SrRh2Si2 in I4/mmm by r2SCAN meta-GGA -> colour parameter L* 71, a* 2, b* value 3, CIELAB chroma C* 4
Mn5Co in P4/mmm by r2SCAN meta-GGA -> colour parameter L* 74, a* 2, b* value 0.00, CIELAB chroma C* 2
LaAgAu4Ga2 in R-3m by r2SCAN meta-GGA -> colour parameter L* 84, a* 2, b* value 5, CIELAB chroma C* 5
BaPt4In in F-43m by r2SCAN meta-GGA -> colour parameter L* 81, a* -1, b* value 1, CIELAB chroma C* 1
scandium(II) oxide (ScO) in R-3m by r2SCAN meta-GGA -> colour parameter L* 72, a* 0.00, b* value 4, CIELAB chroma C* 4
Zr4Ga3 in P6/mmm by r2SCAN meta-GGA -> colour parameter L* 80, a* -3, b* value 5, CIELAB chroma C* 6
Zr2MnFe in P4/mmm by r2SCAN meta-GGA -> colour parameter L* 74, a* 1, b* value -1, CIELAB chroma C* 2
Sc2RhSi2 in P4/mbm by r2SCAN meta-GGA -> colour parameter L* 74, a* 0.00, b* value -3, CIELAB chroma C* 3